## SnPbCSi [Pmm2], superlattice, 3/3 stacking
r²SCAN results
avg. distance from Pb to its 4 NNs: 2.495 Å